DFT results

DFT (PBEsol) predicts that ScTaGaAl [Pmm2] has a lowest optical phonon at the zone centre (negative if imaginary) of 98.20 cm⁻¹. SevenNet-l3i5 (machine-learned potential) predicts that W2Mo5 [C2/m, monoclinic] has a lowest optical phonon at the zone centre (negative if imaginary) of 71.26 cm⁻¹. DFT (PBEsol) gives ScZnAlO4 [R3m, rhombohedral] a lowest optical phonon at the zone centre (negative if imaginary) of 94.16 cm⁻¹ and a mean electronic relative permittivity of 4.230. DFT (PBEsol) gives MoCoSi [F-43m] a lowest optical phonon at the zone centre (negative if imaginary) of 275.8 cm⁻¹. PET-OMat-S (machine-learned potential) predicts that PbSnSSe [R3m, rhombohedral] has a lowest optical phonon at the zone centre (negative if imaginary) of 20.73 cm⁻¹. PET-MAD-S 1.6 (machine-learned potential) gives AuCuIn8 [C222] a lowest optical phonon at the zone centre (negative if imaginary) of 27.79 cm⁻¹. optB86b-vdW predicts that a 2D sheet of carbon [R-3m, rhombohedral] (4 monolayers) has a lowest optical phonon at the zone centre (negative if imaginary) of -31.44 cm⁻¹. PET-OMat-S (machine-learned potential) predicts that ordered PbS0.8Te0.2 [I4/m, tetragonal] has a lowest optical phonon at the zone centre (negative if imaginary) of -47.83 cm⁻¹. DFT (PBEsol) predicts that InAl4P3As2 [Imm2, orthorhombic] has a lowest optical phonon at the zone centre (negative if imaginary) of 57.00 cm⁻¹. PET-OMat-S+D3(BJ) (machine-learned potential) predicts that Sn3S4Se2 [Cm] has a lowest optical phonon at the zone centre (negative if imaginary) of 57.20 cm⁻¹. PET-MAD-S 1.6 (machine-learned potential) gives YSc2N3 [Immm] a lowest optical phonon at the zone centre (negative if imaginary) of 183.2 cm⁻¹. MACE-MPA-0 (machine-learned potential) predicts that TiMoN2O2 [C2/m, monoclinic] has a lowest optical phonon at the zone centre (negative if imaginary) of 70.76 cm⁻¹. SevenNet-l3i5 (machine-learned potential) predicts that HfTiSi4 [Amm2] has a lowest optical phonon at the zone centre (negative if imaginary) of 125.3 cm⁻¹. PET-OMat-S+D3(BJ) (machine-learned potential) gives ordered Sb2Se1.5Te1.5 [Pm, monoclinic] a lowest optical phonon at the zone centre (negative if imaginary) of 13.98 cm⁻¹. PET-OMat-S (machine-learned potential) gives PtNiGeSi [Pmm2] a lowest optical phonon at the zone centre (negative if imaginary) of 114.5 cm⁻¹. DFT (PBEsol) predicts that WTiO4 [I-4m2, tetragonal] has a lowest optical phonon at the zone centre (negative if imaginary) of 162.2 cm⁻¹. DFT (PBEsol) gives MgCdZn2S4 [P3m1, trigonal] a lowest optical phonon at the zone centre (negative if imaginary) of 37.95 cm⁻¹. PET-MAD-S 1.6+D3(BJ) (machine-learned potential) gives ordered WSe1.5Te0.5 [C2/m, monoclinic] a lowest optical phonon at the zone centre (negative if imaginary) of 16.63 cm⁻¹. PET-MAD-S 1.6 (machine-learned potential) gives SnSi2CGe2 [Imm2, orthorhombic] a lowest optical phonon at the zone centre (negative if imaginary) of 86.02 cm⁻¹. DFT (PBEsol) gives TiCuAl2 [P4/mmm, tetragonal] a lowest optical phonon at the zone centre (negative if imaginary) of 156.3 cm⁻¹. DFT (PBEsol) gives InGaAlAs3 [P3m1, trigonal] a lowest optical phonon at the zone centre (negative if imaginary) of 43.94 cm⁻¹. PET-MAD-S 1.6 (machine-learned potential) predicts that CaBeZnGe2 [P4/nmm] has a lowest optical phonon at the zone centre (negative if imaginary) of 57.78 cm⁻¹. DFT (PBEsol) predicts that Mn2IrAu [P4/mmm, tetragonal] (remark: not the ground state) has a lowest optical phonon at the zone centre (negative if imaginary) of 74.91 cm⁻¹. MEAM (force field) gives iron palladium [R-3m, rhombohedral] a lowest optical phonon at the zone centre (negative if imaginary) of 90.83 cm⁻¹. Stillinger-Weber (force field) predicts that Cd2HgS2Se [Cm, monoclinic] has a lowest optical phonon at the zone centre (negative if imaginary) of 79.78 cm⁻¹. DFT-LDA predicts that Al2NP [P3m1, trigonal] has a lowest optical phonon at the zone centre (negative if imaginary) of 149.1 cm⁻¹. DFT (PBEsol) predicts that In3P2As [Imm2, orthorhombic] has a lowest optical phonon at the zone centre (negative if imaginary) of 55.88 cm⁻¹. DFT (PBEsol) predicts that ordered ZrSi0.5Ge0.5 [Pmn21, orthorhombic] has a lowest optical phonon at the zone centre (negative if imaginary) of 124.5 cm⁻¹. MACE-MPA-0 (machine-learned potential) gives ordered Mg0.8Zn0.2O [C2/m, monoclinic] a lowest optical phonon at the zone centre (negative if imaginary) of 136.0 cm⁻¹. SevenNet-l3i5 (machine-learned potential) predicts that ordered W0.5Mo0.5Si2 [Cmmm, orthorhombic] has a lowest optical phonon at the zone centre (negative if imaginary) of 96.87 cm⁻¹. PET-OMat-S (machine-learned potential) predicts that GaAlAsSb [P3m1, trigonal] has a lowest optical phonon at the zone centre (negative if imaginary) of 54.03 cm⁻¹. PET-MAD-S 1.6 (machine-learned potential) gives AgCuAl3 [P3m1, trigonal] a lowest optical phonon at the zone centre (negative if imaginary) of 99.22 cm⁻¹.